| compound | system | theory | remark | formation energy from bulk corundum (α, R-3c) and free H2O molecules at 0 K [meV per cation] |
|---|---|---|---|---|
| substrate-free alpha-Al2O3 film (R-3c corundum) with (01-12) orientation and 8 layers of cations | Miller indices referred to a 4.8 × 4.8 × 13.0 Å cell, 2 H2O adsorbed per 24 Å² surface cell on each side | r²SCAN+rVV10 | not checked against measurements | -50.3 |